{"compound": "In-doped Σ5 (210)[001] symmetric tilt grain boundary of bcc Mo", "system": "Γ = 1/0.89 atoms/nm²", "method": "r²SCAN", "remark": "not checked against measurements", "energy change on moving the solute from a substitutional site in bulk Mo to the free-surface site where cleavage leaves it [eV]": -2.18}